Relaxed structures from a DFT study of the reaction O-H* + Si2Cl6 → O-Si(SiCl3)Cl2* + HCl (first ligand exchange; SiCl3 = trichlorosilyl) on chlorinated α-Al2O3(0001), with 5.1 terminal Cl and 5.1 bridging OH per nm²

They can include metastable forms, forms that only their symmetry keeps from distorting, and reference structures, such as a clean host or a free molecule. Many lattices were held, and may come from another functional. Learned potentials proposed many of the starting structures, and made any amorphous part.

A slab (56 Al, 20 Cl, 14 H, 84 O and 2 Si atoms), relaxed in r2SCAN+rVV10 with the first 49 atoms held:
176
Lattice="12.5758 0 0 -6.2879 10.891 0 0 0 32.5" pbc="T T F"
Cl 7.958 1.451 6
Cl 3.473 2.996 6
Cl -1.035 4.543 6
Cl 7.07 6.114 6
Cl 2.557 7.667 6
Cl -1.926 9.218 6
Cl 6.163 10.778 6.001
H 1.761 1.189 7.833
H 9.84 2.75 7.829
H 5.354 4.301 7.833
H 0.86 5.86 7.831
H -3.632 7.416 7.831
H 4.453 8.972 7.831
H -0.038 10.528 7.832
Al 7.937 1.525 8.087
Al 3.446 3.079 8.087
Al -1.046 4.635 8.087
Al 7.04 6.192 8.087
Al 2.547 7.748 8.087
Al -1.944 9.303 8.087
Al 6.141 10.86 8.087
O 1.212 1.088 8.631
O 9.296 2.645 8.631
O 4.805 4.2 8.631
O 0.312 5.756 8.629
O -4.177 7.312 8.631
O 3.905 8.868 8.629
O -0.585 10.424 8.63
O 10.987 0.624 8.8
O 3.785 1.535 8.829
O 6.496 2.179 8.801
O -0.706 3.09 8.828
O 2.005 3.735 8.8
O 7.378 4.646 8.828
O -2.487 5.291 8.801
O 2.886 6.202 8.827
O 5.598 6.847 8.8
O -1.605 7.758 8.828
O 1.106 8.403 8.801
O 6.479 9.314 8.828
O -3.385 9.958 8.801
O 1.988 10.87 8.827
Al 5.338 1.126 9.641
Al 0.847 2.682 9.64
Al 8.931 4.238 9.641
Al 4.44 5.794 9.639
Al -0.051 7.35 9.64
Al -4.543 8.906 9.64
Al 3.542 10.462 9.64
Al 2.734 0.52 9.984
Al 10.819 2.077 9.983
Al 6.327 3.632 9.984
Al 1.835 5.188 9.983
Al -2.656 6.744 9.984
Al 5.429 8.299 9.985
Al 0.938 9.856 9.984
O 4.308 0.079 10.877
O 6.745 0.546 10.909
O 9.61 0.964 10.921
O -0.183 1.635 10.878
O 2.253 2.102 10.909
O 5.118 2.519 10.921
O 7.901 3.191 10.878
O 10.338 3.658 10.91
O 0.627 4.076 10.921
O 3.41 4.747 10.876
O 5.847 5.214 10.909
O 8.711 5.631 10.922
O -1.082 6.303 10.878
O 1.355 6.769 10.909
O 4.22 7.187 10.921
O 7.003 7.859 10.878
O -3.137 8.326 10.91
O -0.271 8.743 10.922
O 2.512 9.414 10.877
O 4.949 9.882 10.91
O -4.763 10.299 10.922
Al 12.562 0.004 11.736
Al 8.071 1.559 11.734
Al 3.579 3.115 11.733
Al -0.912 4.671 11.735
Al 7.172 6.226 11.736
Al 2.68 7.783 11.735
Al -1.811 9.339 11.735
Al 5.407 1.031 12.239
Al 0.915 2.586 12.24
Al 9 4.142 12.241
Al 4.507 5.698 12.239
Al 0.016 7.253 12.239
Al -4.475 8.809 12.24
Al 3.611 10.365 12.239
O 8.36 0.07 13.05
O 11.224 0.488 13.066
O 1.085 0.954 13.099
O 3.865 1.625 13.05
O 6.733 2.045 13.063
O 9.171 2.51 13.099
O -0.625 3.182 13.054
O 2.24 3.6 13.064
O 4.678 4.067 13.096
O 7.46 4.737 13.054
O -2.251 5.156 13.066
O 0.186 5.622 13.099
O 2.968 6.293 13.054
O 5.833 6.712 13.066
O 8.271 7.178 13.1
O -1.524 7.849 13.054
O 1.343 8.266 13.064
O 3.78 8.734 13.1
O 6.561 9.405 13.056
O -3.149 9.823 13.067
O -0.712 10.29 13.097
Al 2.658 0.514 13.995
Al 10.744 2.069 13.997
Al 6.252 3.625 13.996
Al 1.759 5.181 13.997
Al -2.731 6.737 13.998
Al 5.353 8.293 13.999
Al 0.863 9.848 13.993
Al 8.141 1.465 14.329
Al 3.645 3.022 14.326
Al -0.846 4.576 14.331
Al 7.24 6.132 14.331
Al 2.748 7.687 14.331
Al -1.742 9.244 14.331
Al -6.235 10.8 14.332
O 5.197 2.609 15.141
O -0.19 8.831 15.149
O 6.984 0.409 15.168
O 9.692 1.051 15.151
O 2.491 1.968 15.175
O -2.002 3.524 15.178
O 0.707 4.163 15.15
O 6.083 5.08 15.178
O 8.792 5.718 15.153
O 1.591 6.636 15.178
O 4.301 7.275 15.154
O -2.899 8.192 15.179
O 5.185 9.748 15.182
O -4.681 10.388 15.152
O -0.313 1.502 15.35
O 3.277 4.611 15.344
O -1.212 6.168 15.349
O 6.872 7.725 15.347
O 2.38 9.279 15.345
O 7.771 3.053 15.351
O -2.107 10.837 15.351
Al 5.543 1.066 15.879
Al 1.048 2.619 15.893
Al 9.129 4.173 15.895
Al 4.637 5.727 15.891
Al 0.147 7.287 15.893
Al -4.344 8.842 15.891
Al 3.738 10.397 15.894
H 11.713 1.397 16.147
H 2.736 4.501 16.147
H 6.326 7.619 16.147
H 1.831 9.176 16.144
H -2.658 10.734 16.148
H 7.228 2.938 16.154
H -1.757 6.059 16.15
Cl 5.585 1.188 17.957
Cl 1.052 2.697 17.978
Cl 9.121 4.245 17.981
Cl 4.601 5.777 17.978
Cl 0.123 7.373 17.978
Cl -4.37 8.91 17.977
Cl 3.697 10.466 17.98
Cl -1.818 9.715 20.523
Cl 3.938 3.089 20.585
Cl 7.177 0.636 21.212
Si 5.349 0.052 21.885
Si 4.011 1.925 22.249
Cl 2.133 1.311 22.727
Cl -0.726 9.945 23.643
Cl 4.794 2.998 23.788

A slab (56 Al, 19 Cl, 13 H, 84 O and 2 Si atoms), relaxed in r2SCAN+rVV10 with the first 49 atoms held:
174
Lattice="12.5758 0 0 -6.2879 10.891 0 0 0 32.5" pbc="T T F"
Cl 7.958 1.451 6
Cl 3.473 2.996 6
Cl -1.035 4.543 6
Cl 7.07 6.114 6
Cl 2.557 7.667 6
Cl -1.926 9.218 6
Cl 6.163 10.778 6.001
H 1.761 1.189 7.833
H 9.84 2.75 7.829
H 5.354 4.301 7.833
H 0.86 5.86 7.831
H -3.632 7.416 7.831
H 4.453 8.972 7.831
H -0.038 10.528 7.832
Al 7.937 1.525 8.087
Al 3.446 3.079 8.087
Al -1.046 4.635 8.087
Al 7.04 6.192 8.087
Al 2.547 7.748 8.087
Al -1.944 9.303 8.087
Al 6.141 10.86 8.087
O 1.212 1.088 8.631
O 9.296 2.645 8.631
O 4.805 4.2 8.631
O 0.312 5.756 8.629
O -4.177 7.312 8.631
O 3.905 8.868 8.629
O -0.585 10.424 8.63
O 10.987 0.624 8.8
O 3.785 1.535 8.829
O 6.496 2.179 8.801
O -0.706 3.09 8.828
O 2.005 3.735 8.8
O 7.377 4.646 8.828
O -2.487 5.291 8.801
O 2.886 6.202 8.827
O 5.598 6.847 8.8
O -1.605 7.758 8.828
O 1.106 8.403 8.801
O 6.479 9.314 8.828
O -3.385 9.959 8.801
O 1.988 10.87 8.827
Al 5.338 1.126 9.641
Al 0.847 2.682 9.64
Al 8.931 4.238 9.641
Al 4.44 5.794 9.639
Al -0.051 7.349 9.64
Al -4.543 8.906 9.641
Al 3.542 10.462 9.64
Al 2.738 0.52 9.984
Al 10.819 2.073 9.98
Al 6.325 3.63 9.984
Al 1.841 5.189 9.985
Al -2.658 6.748 9.983
Al 5.427 8.299 9.983
Al 0.937 9.854 9.988
O 4.311 0.076 10.883
O 6.743 0.539 10.906
O 9.61 0.965 10.915
O -0.178 1.634 10.866
O 2.259 2.107 10.907
O 5.12 2.519 10.916
O 7.904 3.194 10.873
O 10.34 3.668 10.911
O 0.63 4.081 10.921
O 3.41 4.746 10.878
O 5.844 5.212 10.906
O 8.716 5.633 10.932
O -1.085 6.307 10.883
O 1.351 6.766 10.92
O 4.217 7.183 10.918
O 7.005 7.856 10.872
O -3.131 8.322 10.92
O -0.277 8.735 10.938
O 2.509 9.413 10.874
O 4.946 9.883 10.9
O -4.758 10.299 10.917
Al 12.559 0.002 11.725
Al 8.069 1.557 11.726
Al 3.591 3.116 11.737
Al -0.91 4.679 11.699
Al 7.159 6.224 11.735
Al 2.681 7.785 11.74
Al -1.809 9.344 11.759
Al 5.414 1.013 12.249
Al 0.936 2.578 12.228
Al 8.994 4.143 12.241
Al 4.501 5.695 12.243
Al -4.477 8.823 12.23
Al 3.605 10.361 12.238
Al 0.021 7.261 12.266
O 8.356 0.069 13.048
O 3.869 1.622 13.044
O 6.732 2.039 13.044
O -0.624 3.15 13.017
O 6.56 9.406 13.027
O 11.228 0.487 13.051
O 1.092 0.954 13.079
O 9.182 2.514 13.073
O 2.238 3.607 13.071
O 4.681 4.065 13.096
O 7.461 4.748 13.051
O -2.232 5.173 13.1
O 0.174 5.62 13.131
O 2.965 6.291 13.063
O 5.828 6.706 13.062
O 8.242 7.186 13.095
O -1.525 7.818 13.108
O 1.345 8.268 13.077
O 3.787 8.723 13.072
O -3.136 9.807 13.065
O -0.704 10.269 13.127
Al 2.672 0.51 13.979
Al 10.735 2.048 13.984
Al 6.259 3.615 14.007
Al 1.769 5.2 14.034
Al -2.814 6.768 13.957
Al 5.353 8.292 13.977
Al 0.883 9.84 14.058
Al -0.801 4.478 14.243
Al 8.132 1.468 14.307
Al 3.647 3.021 14.327
Al 7.232 6.117 14.349
Al 2.753 7.7 14.334
Al -6.217 10.8 14.312
Al -1.717 9.218 14.391
O 9.686 1.071 15.115
O 5.191 2.603 15.136
O 4.307 7.275 15.147
O 5.201 9.742 15.137
O -4.657 10.38 15.089
O 6.984 0.431 15.188
O 2.485 1.966 15.163
O 7.758 3.088 15.226
O -1.959 3.551 15.164
O 0.692 4.169 15.15
O 6.077 5.078 15.186
O 8.83 5.7 15.159
O 1.58 6.645 15.187
O -2.914 8.17 15.214
O -0.174 8.806 15.205
O 6.882 7.709 15.342
O 2.434 9.315 15.31
O -0.303 1.485 15.362
O 3.275 4.609 15.362
O -2.095 10.833 15.371
Al 5.546 1.082 15.913
Al 1.048 2.615 15.894
Al 9.165 4.144 15.908
Al 4.637 5.736 15.902
Al -4.376 8.866 15.906
Al 3.778 10.431 15.864
H 7.334 2.928 16.094
H 6.308 7.646 16.13
H 11.756 1.321 16.18
H 2.764 4.468 16.181
Al 0.379 7.445 16.189
H 2.044 9.068 16.22
H -2.66 10.752 16.162
O -0.93 6.466 16.81
Cl 8.919 3.285 17.823
Cl 1.595 8.199 17.818
Cl -4.887 9.318 17.89
Cl 4.076 10.739 17.91
Cl 5.512 1.276 17.989
Cl 1.131 2.777 17.97
Cl 4.65 5.799 17.988
Cl -3.569 6.377 18.332
Si -1.585 6.843 18.257
Cl -1.541 8.884 18.51
Cl 1.363 5.723 20.183
Si -0.663 5.846 20.182
Cl -1.424 3.983 20.435
Cl -1.268 7.024 21.726

A slab (56 Al, 19 Cl, 13 H, 84 O and 2 Si atoms), relaxed in r2SCAN+rVV10 with the first 49 atoms held:
174
Lattice="12.5758 0 0 -6.2879 10.891 0 0 0 32.5" pbc="T T F"
Cl 7.958 1.451 6
Cl 3.473 2.996 6
Cl -1.035 4.543 6
Cl 7.07 6.114 6
Cl 2.557 7.667 6
Cl -1.926 9.218 6
Cl 6.163 10.778 6.001
H 1.761 1.189 7.833
H 9.84 2.75 7.829
H 5.354 4.301 7.833
H 0.86 5.86 7.831
H -3.632 7.416 7.831
H 4.453 8.972 7.831
H -0.038 10.528 7.832
Al 7.937 1.525 8.087
Al 3.446 3.079 8.087
Al -1.046 4.635 8.087
Al 7.04 6.192 8.087
Al 2.547 7.748 8.087
Al -1.944 9.303 8.087
Al 6.141 10.86 8.087
O 1.212 1.088 8.631
O 9.296 2.645 8.631
O 4.805 4.2 8.631
O 0.312 5.756 8.629
O -4.177 7.312 8.631
O 3.905 8.868 8.629
O -0.585 10.424 8.63
O 10.987 0.624 8.8
O 3.785 1.535 8.829
O 6.496 2.179 8.801
O -0.706 3.09 8.828
O 2.005 3.735 8.8
O 7.377 4.646 8.828
O -2.487 5.291 8.801
O 2.886 6.202 8.827
O 5.598 6.847 8.8
O -1.605 7.758 8.828
O 1.106 8.403 8.801
O 6.479 9.314 8.828
O -3.385 9.959 8.801
O 1.988 10.87 8.827
Al 5.338 1.126 9.641
Al 0.847 2.682 9.64
Al 8.931 4.238 9.641
Al 4.44 5.794 9.639
Al -0.051 7.349 9.64
Al -4.543 8.906 9.641
Al 3.542 10.462 9.64
Al 2.737 0.52 9.993
Al 10.819 2.078 9.982
Al 6.32 3.64 9.982
Al 1.837 5.183 9.98
Al -2.661 6.745 9.98
Al 5.432 8.299 9.985
Al 0.935 9.856 9.982
O 4.318 0.075 10.9
O 6.746 0.542 10.921
O 9.593 0.945 10.925
O -0.184 1.633 10.873
O 2.257 2.105 10.909
O 5.127 2.514 10.93
O 7.886 3.197 10.871
O 10.332 3.663 10.887
O 0.625 4.075 10.912
O 3.412 4.746 10.875
O 5.843 5.218 10.901
O 8.707 5.638 10.911
O -1.086 6.309 10.874
O 1.352 6.765 10.894
O 4.222 7.188 10.91
O 7.007 7.863 10.874
O -3.131 8.33 10.917
O -0.273 8.751 10.937
O 2.499 9.419 10.896
O 4.942 9.882 10.908
O -4.756 10.301 10.923
Al 12.56 0.004 11.733
Al 8.059 1.579 11.701
Al 3.588 3.12 11.739
Al -0.919 4.661 11.725
Al 7.17 6.23 11.737
Al 2.692 7.76 11.715
Al -1.821 9.328 11.757
Al 0.92 2.592 12.237
Al 8.991 4.172 12.236
Al -0.009 7.225 12.218
Al -4.465 8.823 12.247
Al 5.4 1.042 12.265
Al 4.525 5.678 12.253
Al 3.6 10.372 12.25
O 9.212 2.499 12.99
O -0.622 3.187 13.034
O 7.446 4.76 13.034
O -2.254 5.175 13.033
O 1.349 8.208 13.025
O 6.569 9.421 13.041
O 11.213 0.495 13.058
O 1.086 0.959 13.093
O 3.856 1.637 13.059
O 6.727 1.998 13.121
O 2.238 3.619 13.053
O 4.698 4.064 13.113
O 0.184 5.623 13.075
O 2.98 6.293 13.052
O 5.829 6.728 13.052
O 8.283 7.203 13.1
O -1.5 7.889 13.084
O 3.769 8.733 13.087
O -3.125 9.848 13.088
O 8.302 0.066 13.15
O -0.664 10.334 13.194
Al 0.898 9.693 13.871
Al 2.655 0.545 14.021
Al 10.765 2.083 13.997
Al 1.744 5.198 13.993
Al -2.734 6.753 14.031
Al 5.364 8.3 13.983
Al 6.302 3.622 14.147
Al 8.197 1.669 14.256
Al 3.618 3.064 14.31
Al -0.879 4.587 14.31
Al 7.236 6.141 14.321
Al 2.78 7.687 14.327
Al -6.226 10.814 14.324
Al -1.727 9.308 14.399
O 9.619 1.075 15.111
O 10.526 3.533 15.12
O 0.679 4.195 15.127
O 8.771 5.729 15.138
O 5.172 9.752 15.126
O 2.445 2.018 15.169
O 5.132 2.643 15.165
O 7.736 3.066 15.211
O 6.061 5.138 15.199
O 1.586 6.683 15.162
O 4.299 7.306 15.166
O -2.887 8.24 15.222
O -0.133 8.877 15.201
O -4.682 10.401 15.165
O -0.342 1.499 15.327
O 3.249 4.65 15.344
O -1.256 6.191 15.266
O 6.855 7.748 15.294
O 2.372 9.38 15.316
O 4.169 0.019 15.426
Al 9.012 4.114 15.848
Al 0.986 2.655 15.893
Al 4.615 5.756 15.913
Al 0.123 7.25 15.908
Al -4.374 8.841 15.899
Al 3.787 10.475 15.871
H 2.711 4.525 16.148
H -1.729 5.987 16.103
H 6.335 7.63 16.111
H 1.867 9.204 16.144
H 11.768 1.301 16.186
H -2.716 10.682 16.163
Al 5.118 1.403 16.335
O 6.6 0.586 16.799
Cl 10.758 0.184 17.785
Cl 9.333 4.375 17.906
Cl -0.068 6.62 17.901
Cl 0.773 2.8 17.96
Cl 4.5 5.862 17.996
Cl -4.663 8.781 17.969
Cl 4.034 1.949 18.05
Cl 1.796 9.296 18.263
Si 0.3 10.747 18.257
Cl -1.414 9.64 18.46
Cl 6.774 3.147 19.846
Si 6.914 1.164 20.198
Cl 8.759 0.741 20.935
Cl 5.505 0.593 21.541

A slab (56 Al, 19 Cl, 13 H, 84 O and 2 Si atoms), relaxed in r2SCAN+rVV10 with the first 49 atoms held:
174
Lattice="12.5758 0 0 -6.2879 10.891 0 0 0 32.5" pbc="T T F"
Cl 7.958 1.451 6
Cl 3.473 2.996 6
Cl -1.035 4.543 6
Cl 7.07 6.114 6
Cl 2.557 7.667 6
Cl -1.926 9.218 6
Cl 6.163 10.778 6.001
H 1.761 1.189 7.833
H 9.84 2.75 7.829
H 5.354 4.301 7.833
H 0.86 5.86 7.831
H -3.632 7.416 7.831
H 4.453 8.972 7.831
H -0.038 10.528 7.832
Al 7.937 1.525 8.087
Al 3.446 3.079 8.087
Al -1.046 4.635 8.087
Al 7.04 6.192 8.087
Al 2.547 7.748 8.087
Al -1.944 9.303 8.087
Al 6.141 10.86 8.087
O 1.212 1.088 8.631
O 9.296 2.645 8.631
O 4.805 4.2 8.631
O 0.312 5.756 8.629
O -4.177 7.312 8.631
O 3.905 8.868 8.629
O -0.585 10.424 8.63
O 10.987 0.624 8.8
O 3.785 1.535 8.829
O 6.496 2.179 8.801
O -0.706 3.09 8.828
O 2.005 3.735 8.8
O 7.378 4.646 8.828
O -2.487 5.291 8.801
O 2.886 6.202 8.827
O 5.598 6.847 8.8
O -1.605 7.758 8.828
O 1.106 8.403 8.801
O 6.479 9.314 8.828
O -3.385 9.958 8.801
O 1.988 10.87 8.827
Al 5.338 1.126 9.641
Al 0.847 2.682 9.64
Al 8.931 4.238 9.641
Al 4.44 5.794 9.639
Al -0.051 7.35 9.64
Al -4.543 8.906 9.64
Al 3.542 10.462 9.64
Al 2.737 0.518 9.994
Al 10.822 2.078 9.981
Al 6.319 3.638 9.982
Al 1.834 5.187 9.98
Al -2.659 6.746 9.982
Al 5.429 8.3 9.985
Al 0.937 9.852 9.983
O 4.317 0.075 10.903
O 6.739 0.55 10.916
O 9.602 0.96 10.917
O -0.184 1.636 10.875
O 2.255 2.103 10.909
O 5.127 2.514 10.938
O 7.886 3.195 10.879
O 10.333 3.666 10.897
O 0.623 4.073 10.915
O 3.411 4.744 10.871
O 5.848 5.212 10.908
O 8.703 5.633 10.923
O -1.089 6.308 10.877
O 1.35 6.764 10.889
O 4.222 7.179 10.907
O 7.007 7.86 10.874
O -3.133 8.328 10.92
O -0.277 8.754 10.925
O 2.502 9.421 10.884
O 4.947 9.888 10.897
O -4.755 10.301 10.922
Al 12.561 0.004 11.733
Al 8.066 1.563 11.677
Al 3.578 3.118 11.731
Al -0.913 4.668 11.734
Al 7.165 6.235 11.737
Al 2.688 7.761 11.735
Al -1.813 9.327 11.757
Al 0.909 2.593 12.242
Al 9.002 4.176 12.235
Al 4.503 5.699 12.241
Al -0.003 7.235 12.22
Al -4.461 8.82 12.249
Al 3.605 10.358 12.243
Al 5.398 1.027 12.277
O 9.207 2.533 13.038
O 1.333 8.211 13.009
O 3.792 8.708 13.025
O 6.571 9.415 13.032
O 8.299 0.097 13.077
O 11.204 0.497 13.053
O 1.077 0.959 13.092
O 3.851 1.636 13.068
O -0.63 3.189 13.053
O 2.233 3.62 13.055
O 4.676 4.072 13.096
O 7.459 4.726 13.075
O -2.255 5.179 13.054
O 0.185 5.623 13.073
O 2.973 6.299 13.057
O 5.842 6.708 13.052
O 8.285 7.188 13.11
O -1.504 7.897 13.071
O -3.122 9.855 13.089
O 6.727 2.02 13.151
O -0.637 10.342 13.21
Al 2.633 0.539 14.023
Al 10.774 2.072 14.033
Al 1.748 5.225 14.001
Al -2.713 6.769 14.034
Al 5.35 8.294 13.958
Al 0.96 9.673 13.958
Al 6.221 3.643 14.052
Al 8.212 1.592 14.196
Al 3.587 3.066 14.306
Al -0.86 4.607 14.32
Al 7.243 6.139 14.335
Al 6.322 10.798 14.325
Al 2.764 7.758 14.376
Al -1.719 9.32 14.388
O 9.594 1.066 15.121
O 5.132 2.649 15.145
O 0.69 4.19 15.13
O 4.312 7.288 15.138
O 5.143 9.731 15.096
O 2.432 2.013 15.181
O -2.028 3.551 15.165
O 6.076 5.098 15.194
O 8.786 5.729 15.172
O 1.591 6.676 15.176
O -2.898 8.249 15.203
O -0.177 8.911 15.216
O 2.351 9.371 15.157
O -4.702 10.397 15.159
O -0.366 1.481 15.324
O 7.747 2.999 15.337
O -1.213 6.231 15.258
O 6.857 7.732 15.311
O 3.262 4.645 15.353
O 4.15 0.02 15.463
Al 3.664 10.363 15.81
Al 0.956 2.642 15.9
Al 9.099 4.172 15.908
Al 4.628 5.755 15.901
Al 0.18 7.343 15.934
Al -4.382 8.842 15.893
H -1.655 6.091 16.12
H 6.3 7.641 16.107
H 11.746 1.215 16.179
H 7.341 2.626 16.152
H 2.72 4.509 16.153
H -2.7 10.602 16.198
Al 4.973 1.449 16.362
O 6.579 0.905 16.861
Cl 10.801 0.124 17.684
Cl -0.201 6.791 17.929
Cl 3.912 2.221 17.996
Cl 0.633 2.806 17.954
Cl 8.99 4.119 17.987
Cl 4.63 5.939 17.982
Cl -4.571 8.814 17.973
Si 6.662 0.104 18.297
Cl 1.765 9.501 18.276
Cl -1.41 9.987 18.523
Si 7.102 1.333 20.262
Cl 6.361 3.216 20.268
Cl 9.104 1.401 20.571
Cl 6.235 0.248 21.747

A slab (56 Al, 19 Cl, 13 H, 84 O and 2 Si atoms), relaxed in r2SCAN+rVV10 with the first 49 atoms held:
174
Lattice="12.5758 0 0 -6.2879 10.891 0 0 0 32.5" pbc="T T F"
Cl 7.958 1.451 6
Cl 3.473 2.996 6
Cl -1.035 4.543 6
Cl 7.07 6.114 6
Cl 2.557 7.667 6
Cl -1.926 9.218 6
Cl 6.163 10.778 6.001
H 1.761 1.189 7.833
H 9.84 2.75 7.829
H 5.354 4.301 7.833
H 0.86 5.86 7.831
H -3.632 7.416 7.831
H 4.453 8.972 7.831
H -0.038 10.528 7.832
Al 7.937 1.525 8.087
Al 3.446 3.079 8.087
Al -1.046 4.635 8.087
Al 7.04 6.192 8.087
Al 2.547 7.748 8.087
Al -1.944 9.303 8.087
Al 6.141 10.86 8.087
O 1.212 1.088 8.631
O 9.296 2.645 8.631
O 4.805 4.2 8.631
O 0.312 5.756 8.629
O -4.177 7.312 8.631
O 3.905 8.868 8.629
O -0.585 10.424 8.63
O 10.987 0.624 8.8
O 3.785 1.535 8.829
O 6.496 2.179 8.801
O -0.706 3.09 8.828
O 2.005 3.735 8.8
O 7.377 4.646 8.828
O -2.487 5.291 8.801
O 2.886 6.202 8.827
O 5.598 6.847 8.8
O -1.605 7.758 8.828
O 1.106 8.403 8.801
O 6.479 9.314 8.828
O -3.385 9.959 8.801
O 1.988 10.87 8.827
Al 5.338 1.126 9.641
Al 0.847 2.682 9.64
Al 8.931 4.238 9.641
Al 4.44 5.794 9.639
Al -0.051 7.349 9.64
Al -4.543 8.906 9.641
Al 3.542 10.462 9.64
Al 2.738 0.52 9.984
Al 10.819 2.073 9.98
Al 6.325 3.63 9.984
Al 1.841 5.189 9.984
Al -2.658 6.748 9.983
Al 5.426 8.299 9.983
Al 0.937 9.854 9.988
O 4.311 0.076 10.883
O 6.743 0.54 10.906
O 9.609 0.965 10.915
O -0.179 1.634 10.866
O 2.259 2.107 10.906
O 5.12 2.519 10.916
O 7.904 3.194 10.873
O 10.34 3.668 10.911
O 0.63 4.081 10.921
O 3.41 4.746 10.878
O 5.844 5.212 10.906
O 8.716 5.633 10.932
O -1.085 6.307 10.884
O 1.351 6.765 10.92
O 4.217 7.183 10.918
O 7.005 7.856 10.871
O -3.13 8.322 10.92
O -0.276 8.735 10.938
O 2.509 9.413 10.875
O 4.945 9.882 10.899
O -4.759 10.299 10.916
Al 12.558 0.002 11.724
Al 8.069 1.557 11.727
Al 3.591 3.116 11.736
Al -0.91 4.679 11.7
Al 7.159 6.224 11.735
Al 2.681 7.784 11.741
Al -1.809 9.344 11.759
Al 5.414 1.014 12.249
Al 0.936 2.578 12.228
Al 8.994 4.143 12.242
Al 4.501 5.695 12.243
Al -4.477 8.823 12.23
Al 3.605 10.361 12.238
Al 0.021 7.261 12.267
O 8.355 0.069 13.048
O 11.227 0.487 13.049
O 3.869 1.623 13.043
O 6.732 2.039 13.044
O -0.624 3.15 13.018
O 6.56 9.405 13.026
O 1.092 0.954 13.078
O 9.182 2.514 13.074
O 2.238 3.606 13.07
O 4.681 4.065 13.096
O 7.461 4.749 13.052
O -2.232 5.173 13.101
O 0.175 5.62 13.133
O 2.965 6.291 13.063
O 5.828 6.705 13.062
O 8.242 7.185 13.094
O -1.525 7.818 13.108
O 1.345 8.268 13.078
O 3.787 8.722 13.073
O -3.136 9.807 13.065
O -0.704 10.27 13.127
Al 2.672 0.51 13.978
Al 10.736 2.047 13.986
Al 6.259 3.616 14.006
Al 1.77 5.198 14.034
Al -2.814 6.769 13.958
Al 5.354 8.291 13.977
Al 0.882 9.84 14.059
Al -0.8 4.477 14.245
Al 8.131 1.469 14.308
Al 3.646 3.021 14.326
Al 7.233 6.118 14.349
Al 2.754 7.7 14.335
Al -6.218 10.8 14.31
Al -1.718 9.219 14.391
O 9.685 1.07 15.115
O 5.19 2.604 15.134
O 4.308 7.274 15.15
O 5.2 9.742 15.135
O -4.658 10.381 15.088
O 6.983 0.432 15.191
O 2.484 1.967 15.163
O 7.758 3.088 15.227
O -1.96 3.551 15.165
O 0.693 4.167 15.154
O 6.078 5.078 15.187
O 8.83 5.702 15.16
O 1.581 6.645 15.188
O -2.916 8.171 15.213
O -0.174 8.807 15.205
O 6.881 7.71 15.34
O 2.434 9.315 15.311
O -0.307 1.484 15.356
O 3.273 4.61 15.356
O -2.097 10.834 15.369
Al 5.543 1.084 15.913
Al 1.046 2.611 15.895
Al 9.165 4.145 15.908
Al 4.636 5.733 15.902
Al -4.377 8.868 15.906
Al 3.779 10.431 15.865
H 7.333 2.93 16.095
H 6.307 7.65 16.127
H 11.757 1.318 16.178
H 2.761 4.474 16.176
Al 0.38 7.447 16.187
H 2.044 9.07 16.221
H -2.662 10.754 16.159
O -0.93 6.469 16.807
Cl 8.917 3.293 17.826
Cl 1.593 8.202 17.819
Cl -4.899 9.316 17.888
Cl 4.084 10.743 17.908
Cl 5.493 1.29 17.988
Cl 1.097 2.728 17.974
Cl 4.625 5.764 17.989
Cl -3.564 6.384 18.341
Si -1.581 6.852 18.255
Cl -1.544 8.895 18.489
Cl 1.379 5.673 20.119
Si -0.641 5.857 20.173
Cl -1.448 4.018 20.46
Cl -1.17 7.067 21.718
